Computed values

crystal & symmetry & system & functional & remark & result \\
\hline
chalcopyrite CuAlS$_2$ & - & palladium-for-aluminum substitution (PdAl), 1 of 8 replaced & MACE-MPA-0 (machine-learned potential) & - & energy of substitution 2.9 eV \\
Al$_2$AsSb & R-3m & - & PET-OMat-S (machine-learned potential) & - & cell volume per atom 21 Å^3/atom \\
PdAu3 & Pmm2 & - & DFT-r2SCAN & - & DOS near E$_F$ (about ±0.4 eV) 0.340 states/eV per atom \\
Mg$_2$LaPd & Cmcm & - & DFT-r2SCAN & - & cell volume per atom 24 Å^3/atom \\
In$_4$PbGe$_3$Te$_4$ & Pm & - & r2SCAN+D3(BJ) & - & ΔH$_{mix}$ relative to InGeTe (R-3m) and InPbTe (R-3m) -3.320 meV/atom \\
CsAgCl$_3$ & I4/mmm & rubidium-for-cesium substitution (RbCs), 1 of 6 replaced & DFT-PBEsol & - & energy of substitution 0.2 eV \\
BiSF & P3m1 & two-dimensional crystal, 3-layer stack & WC & - & calculated band gap 0.1 eV \\
ZnGaAlS4 & I-4 & B replacing Zn, 1 in 5 & DFT-r2SCAN & doubtful: two programs disagree under PBEsol & unit-cell parameter c 10.52 angstrom \\